Task: estimate the r2SCAN result for SrCd(SeO4)2 in P321.
Answer: energy of formation -1.37 eV/atom

Q: What does HSE06 give for Na2Pb2O3 in I213?
A: The energy of formation is -1.18 eV/atom.

Task: estimate the r²SCAN+U result for NaCaTiOsO6 in P21.
Answer: energy of formation -2.50 eV/atom

Q: What does r2SCAN give for Fe2SeI4 in C2?
A: The energy of formation is -0.32 eV/atom.